Simulation summary

mBEEF run on delafossite CuLaO₂, vanadium substitutional on copper, 1-in-8 replacement (remark: doubtful: differences from other cells or methods may come from unequal k-meshes, smearings or other settings) finished: largest spin moment on one atom = 1.952 μB
WC+U run on MnMg₃O₄ in Pmmm, No. 47 finished: largest spin moment on one atom = 4.448 μB
HSEsol run on TlVF₂ in R3̄m, No. 166, (112̄0) surface, slab thickness = 9.8 Å finished: largest spin moment on one atom = 2.438 μB
HSE06 run on PuCaO₄ in R3̄m, No. 166 finished: largest spin moment on one atom = 2.370 μB
BEEF-vdW run on CuAcTeO₆ in P312, No. 149, (112̄0) surface, slab thickness = 10.4 Å finished: largest spin moment on one atom = 0.866 μB
TASK run on Rb₄HCl₂Br in P2/m, No. 10, neutral rubidium vacancy defect (VRb) (next to 2 Br, 3 Cl and 1 H), supercell size: 32 atoms (remark: doubtful: differences from other cells or methods may come from unequal k-meshes, smearings or other settings) finished: largest spin moment on one atom = 0.137 μB
HSE06 run on VNaF₄ in P2₁/c, No. 14, (001) surface, slab thickness = 7.3 Å finished: largest spin moment on one atom = 1.605 μB
HSEsol run on VRb₂F₂Cl₄ in C2/m, No. 12, (110) surface, slab thickness = 16.8 Å finished: largest spin moment on one atom = 0.810 μB
PBEsol run on InMnGaF6 in P312, (11-20) surface, 8.1 Å film finished: largest spin moment on one atom = 4.328 μB
LDA run on Rb₃OI in P6₃/mmc, No. 194, neutral oxygen vacancy defect (VO), supercell size: 30 atoms finished: largest spin moment on one atom = 0.000 μB
r2SCAN run on Sn₂ZnCa₄ in R3̄m, No. 166, arsenic substitutional on tin (AsSn), 1-in-8 replacement finished: largest spin moment on one atom = 0.046 μB
PBEsol run on VCa₂O₄ in Pbam, No. 55, (010) surface, slab thickness = 4.6 Å finished: largest spin moment on one atom = 0.833 μB